DFT results

| crystal | symmetry | system | functional | remark | result |
|---|---|---|---|---|---|
| LaY2GaO6 | No. 47 | - | r2SCAN | - | density 5.46 g/cm³; energy above competing phases 237 meV/atom; cohesive energy 6.40 eV/atom |
| Be3WN4 | No. 215 | - | r2SCAN | - | volume 8.9 Å³ per atom |
| Li2C2O4·10H2O | No. 2 | - | r²SCAN+rVV10 | - | bulk modulus 23 GPa |
| ScNiZn3Bi4 | No. 143 | - | r²SCAN+rVV10 | the magnetic order is undecided | net moment 0.01 μB per atom |
| La4NiSb5 | No. 194 | - | r²SCAN+rVV10 | - | energy of formation -1.05 eV per atom |
| ZnRu2O5 | No. 194 | - | r2SCAN | - | density 6.08 g/cm³; energy above competing phases 283 meV/atom; cohesive energy 4.55 eV/atom; states at Fermi level 0.55 per eV per atom |
| NiZrSe5 | No. 31 | - | r²SCAN+rVV10 | - | volume 21.5 Å³ per atom |
| AlHfF7 | No. 2 | - | r²SCAN+rVV10 | - | volume 11.3 Å³ per atom |
| Co4Ni | I4/m | (231) surface | r2SCAN | - | surface energy 2.56 J/m² |
| Mo3GaC2 | No. 194 | - | r2SCAN | - | energy of formation -0.10 eV per atom |
| PdP2S4 | P21/c | no spin | r²SCAN+rVV10 | - | volume 20.4 Å³ per atom |
| Ti5Cu8Ga3 | No. 221 | - | PBEsol, at 300 K with vibrations | - | volume at 300 K with vibrations by PBEsol 13.54 Å³ per atom |
| ordered In0.5Ga1.5O3 | No. 8 | - | r2SCAN | - | volume 11.4 Å³ per atom |
| WFe4SiB2 | No. 140 | - | r2SCAN | - | energy of formation -0.14 eV per atom |
| RhSbTeO6 | No. 2 | - | r²SCAN+rVV10 | - | density 6.94 g/cm³; energy above competing phases 24 meV/atom; cohesive energy 4.39 eV/atom |
| Hf5Nb7TeS5 | No. 99 | - | r2SCAN | - | shear modulus 57.2 GPa; Young's modulus 143 GPa |